Calculated properties

Ni2CoAl3 (space group P4/mmm) (on the lattice of Pt2CoAl3) was studied in SCAN+rVV10, where its density of states N(E) averaged over approximately EF ± 0.2 eV equals 0.434 states/eV per atom. ordered In0.5Ga0.5Sb (space group Cmmm) was studied in DFT (PBEsol), where its density of states N(E) averaged over approximately EF ± 0.2 eV equals 0.514 states/eV per atom.